| Formula | Space group | Case | Method | Near-Fermi-level density of states (DOS, window half-width ≈ 0.2 eV) [states/eV per atom] |
|---|---|---|---|---|
| Ni3GeSi | P-6m2 | (11-20) slab, 7.6 Å thin film | mBEEF | 0.508 |
| MgAuZn2 | I-4m2 | (100) slab, 12.2 Å thin film | HSE06 | 0.230 |
| LiYCu2P2 | P-3m1 | (10-10) slab, 13.6 Å thin film | optB88-vdW | 0.106 |
| MgY6Ru5 | Immm | (001) surface, 21.6 Å film | rev-vdW-DF2 | 0.744 |